crystal; space group; system; theory; remark; result
pristine (-111) facet of m-HfO2; -; "surface Hf atom (bonded to 6 O, and to O of the adsorbate; 1.3 Å below the adsorbate-free surface's top heavy atom; one of 2 alike) beside intact adsorbed Si(OEt)4, adsorbed at a surface density of 0.76 × 10¹⁴ per cm²"; r2SCAN on r2SCAN+rVV10 geometries; -; "ground-state QTAIM charge of Hf 2.65 e; Bader charge on core-ionised Hf, counting the hole's positive charge 2.80 e"
rutile GeO2; -; N_O defect, net magnetization 1 μB (q = +2), 0 μB (q = +1), metastable geometry for q = +2; r2SCAN; "one charge is never the lowest (negative U); one charge would lose its carrier to a band"; "offset ΔQ of the potential energy curve minima for charge states +2 and +1 2.84 amu^½ Å; peak atomic displacement for the +2/+1 charge-state pair 0.36 Å"
one P atom on free-standing monolayer 1H-MoS2 with two S vacancies, one in each face and as close as they can be; -; at the transition state for passing through; r2SCAN+rVV10; bonds of the sheet break open; calculated band gap at Γ for a periodic sheet of 79 atoms 0.29 eV
monoclinic ordered In0.125Al0.875N; Cm, no. 8; Pt_i defect, alloy with an ordered atomic arrangement; HSE06; -; "d_min(Pt–N), q = +4 2.11 Å; d_min(Pt–N), q = +2 1.82 Å; d_min(Pt–N), q = +1 1.88 Å; d_min(Pt–N), q = 0 2.01 Å"
Si–Sn bond cleavage in SiH2(OH)-SnH3 (a cluster model of SiGeSn) by HF2⁻ in aqueous solution; -; 3 additional explicit H₂O, etchant at 1 mol L⁻¹, associative reaction path; ωB97M-V/C-PCM//B3LYP-D4; this method missed its lab check; "Gibbs free energy of the fifth transition state (2 H transfers) relative to the separated reactants at 25 °C 2.7 kJ mol⁻¹; free energy of the product complex with respect to the isolated reactants at 25 °C -87.3 kJ mol⁻¹"
interstitially incorporated P in amorphous W50Si20N30; -; relaxation started from the biggest holes in the network, averaged over sites; RPBE on r2SCAN geometries; "not checked against measurements; a learned potential made the glass"; E_sol (ref. bulk P) 0.20 eV
a shorted capacitor of polar (Pca21) ZrO2 (001) between Ti-ended TiN(111) electrodes; -; 8 cation planes thick, rock-salt TiN strained to fit the film, abrupt single-domain model, polarization counted from cubic fluorite, with 1/2 F added for each outermost cation at its top interface; PBEsol on r2SCAN+rVV10 geometries; "not checked against measurements; a band edge is near the Fermi level in r2SCAN+rVV10, so carriers may spill into the film; electrons in the film probably pin an interface's barrier; such voltages were far off in lab checks, mostly with the wrong sign"; built-in voltage (ΦBn,top − ΦBn,bottom)/q at D = 0 0.19 V
wurtzite GaN; -; Fe_Ga-v_N associate, total magnetic moment 4 μB for q = 0 and 3 μB for q = -1; DD-r2SCAN; "a real capture probably passes through an excited state; such barriers missed their lab check, and real ones can be far lower"; "height of the crossing point above the initial-state minimum in the configuration coordinate diagram, electron capture at q = 0 0.00 eV; Marcus activation energy for electron capture by the defect in charge state 0 0.00 eV; classical hole capture barrier at charge -1 from the configuration coordinate diagram 1.49 eV; Marcus hole-capture barrier, q = -1 1.05 eV"
MgO(100) at zero adsorbate coverage; -; ligand transfer O* + SiF4 → O-SiF3* + F*, which hands F to a top Mg atom (originally bonded to 5 O), surface area of 1.41 nm² per cell; ωB97M-V//r2SCAN+rVV10; "not checked against measurements; includes a rearrangement of the surface"; reaction energy referenced to the separated reactants 0.15 eV
the gas-phase ligand exchange Rh(Me-amd)(CO)2 + Al(CH3)3 → Rh(CH3)(CO)2 + Al(Me-amd)(CH3)2; -; Me-amd: N,N'-dimethylacetamidinate; PW6B95-D3(BJ) on a saddle from the learned potential OrbMol-v2; "not checked against measurements; DFT didn't confirm this saddle"; TS electronic energy relative to the isolated reactants (singlet surface, step 2 of 2) -151.2 kJ mol⁻¹
cubic IrAl; Pm-3m, no. 221; vacancy-assisted Au migration, substitutional on the Ir site, paired with V_Ir; optB86b-vdW on r2SCAN geometries; "not checked against measurements; an upper bound; activation energies built on it missed their lab check"; "migration energy for three-dimensional diffusion 4.22 eV; highest saddle-point energy for solute jumps, relative to the most stable solute–vacancy pair 2.22 eV"
*SiBrN(CH3)2 decomposition to *N(CH3)2 + *SiBr over the Si-terminated (021) facet of ZrSi2 (lattice constants c < a < b); -; -; harmonic transition-state theory on optB88-vdW//rev-vdW-DF2; the same calculation in rev-vdW-DF2 missed its lab check on barriers; "log10 kf(200 °C) in s⁻¹ 7.4; log10 kf(300 °C) in s⁻¹ 8.2; log10 kf(400 °C) in s⁻¹ 8.7; log10 of the reverse rate coefficient in s⁻¹ per surface site at 300 °C, for unit coverages of the reacting species 3.5"
HfZrO4; Pc; N on O's site next to W on Hf's site, polar orthorhombic phase, Hf and Zr in alternate (001) planes, charge -1, spin 1, on the O site with 2 Hf and 2 Zr at a mean 2.19 Å, about C1 symmetry, nucleus: Zr with 6 O at 2.11 to 2.33 Å and 1 N at 2.18 Å, 3.35 Å from the atom with the most spin; HSE06; not checked against measurements; "quadrupole interaction constant eQV_zz/h for zirconium-91 30.0 MHz; EFG asymmetry (Vxx − Vyy)/Vzz 0.46"
the gas-phase protolysis Pt(CH3)2(CO)2 + CH3CH2OH → Pt(CH3CH2O)(CH3)(CO)2 + CH4; -; -; ωB97M-V//ωB97X-D3(BJ); this method missed its lab check on activation energies; activation enthalpy ΔH‡ at 298 K for the singlet pathway from isolated reactants 162.3 kJ mol⁻¹
third transition state in the aqueous cleavage of the Si-N bond of Si(OSi(OH)3)(OH)2-NHSiH3 (a cluster model of nitride with silica on it) by OH⁻ with N(CH3)4⁺; -; "3 further explicit waters, etchant at 1 mol/L, its parts already together, associative path; at this point: Si-N breaks"; B3LYP-D4/C-PCM; -; "Si–N distance to the leaving group 2.436 Å; magnitude of the imaginary vibrational frequency 186 cm^-1"
In-Ga-O in the amorphous phase (In:Ga at. ratio 1:5); -; "Ga atom (with a share of the trapped electrons; neighbours O at 1.87, 1.91 and 1.91 Å; nearest metal In at 2.63 Å; 4.28 Å from the defect) at interstitial H (charge -1; as a hydroxyl; nearest metals Ga at 2.4 Å, In at 2.6 Å, Ga at 2.6 Å, Ga at 2.9 Å and In at 3.2 Å)"; HSE06 on r2SCAN geometries; "such values missed their lab check; a learned potential made the glass; metals trap two of the electrons, and in HSE06 such forms are almost never as stable as charge +1; includes a lasting rearrangement of the glass"; "⁷¹Ga C_Q -23.6 MHz; electric-field-gradient (EFG) asymmetry η 0.60"
wurtzite ZnO; P63mc; Al on Zn's site next to Cu on Zn's site, in its lowest form at each charge; DD-r2SCAN; not checked against measurements; "lowest eigenvalue of the elastic dipole tensor in charge state 0 (positive for lattice expansion) -2.8 eV; middle principal value of the elastic dipole tensor Pij at q = 0 (positive = expands the crystal) -2.1 eV; elastic dipole tensor, max. principal value (q = 0, > 0 for expansion) -1.1 eV"
OH-terminated α-Al2O3(0001) with 15.3 bridging OH nm⁻²; -; "band of the bend of OH bonded to two Al (mixed with the Si-O stretch of O bonded to two Al and Si; the 2nd highest in wavenumber of 3 such; one mode per cell) at the reacting site before the step O-SiMe3* + Al2Me6 → O-Al2Me5* + SiMe4 (earlier: SiMe3(NMe2) binds at O-H and loses NMe2 as HNMe2), in-plane cell area of 1.4 nm²"; rev-vdW-DF2; such values missed their lab check in r2SCAN+rVV10; band position (harmonic approximation) 879 cm^-1
monoclinic Al7BN8; Cm, no. 8; Ti_Al defect, ordered alloy, Wyckoff position 4b, coordinated by 4 N at an average distance of 1.90 Å; DD-RSH-CAM; "less sure for a partly filled d or f shell; a charge may not be stable; the carriers may be the host's own; this method missed its lab check"; (−4/−2) CTL below the CBM 0.11 eV
In-Zn-O in the amorphous phase (In:Zn at. ratio 2:1); -; "O atom (bonded to 3 In and 1 Zn; 3.96 Å from the defect) at interstitial H (charge -1; as a hydroxyl; nearest metals Zn at 2.2 Å, In at 2.3 Å, In at 2.4 Å, In at 2.6 Å and Zn at 2.7 Å)"; r2SCAN; "not checked against measurements; a learned potential made the glass; it may ionize in a larger cell; metals trap two of the electrons, and in HSE06 such forms are almost never as stable as charge +1; includes a lasting rearrangement of the glass; without the cell's charged background, about 0.2 eV higher per unit of positive charge; with the core hole its sign may differ"; "initial-state contribution to the O 1s binding energy shift from the average over O atoms in the defect-free film -0.08 eV; O 1s binding energy shift without final-state effects, relative to the same atom in the absence of the defect 0.12 eV"
amorphous As2Se3; -; reaction As-Se + H2 → As-H + H-Se of one molecule with one As-Se bond, at one 2.44 Å bond picked for a low transition state, with the attacked As bonded to 3 Se, and the leaving Se to 2 As at an angle of 84° to the bond; PBE0-D3(BJ) on r2SCAN+rVV10 geometries; "not checked against measurements; a learned potential made the glass"; reactant complex energy with respect to the isolated molecule and the empty glass 0.16 eV
an extra Ir atom in amorphous Hf2Si2O5N2; -; charge +1, Fermi level at mid-gap, mean over cells' lowest sites; DD-PBE0 on r2SCAN geometries; "not checked against measurements; a learned potential made the glass"; E_sol (ref. free Ir atom) -3.82 eV
amorphous In-Ga-Zn oxide (In:Ga:Zn = 5:1:6); -; "O atom (bonded to 2 In and 1 Zn; 2.77 Å from the defect) at interstitial H (charge -1; as H on metal; nearest metals Zn at 1.6 Å, In at 2.0 Å, In at 3.3 Å, In at 3.3 Å and Zn at 3.4 Å)"; LAK on r2SCAN geometries; "such values missed their lab check; a learned potential made the glass; usually not the lowest form at this charge"; C_Q (e²qQ/h) of ¹⁷O -4.30 MHz
hexagonal Ta2AlC; P6_3/mmc, no. 194; vacancy-assisted Sn migration, substitutional on the Al site, paired with V_Al; RPBE on r2SCAN geometries; "the same calculation in r2SCAN missed its lab check; diffusion in real samples may be far faster"; diffusion activation energy at the equilibrium vacancy concentration, bulk Al reference 3.07 eV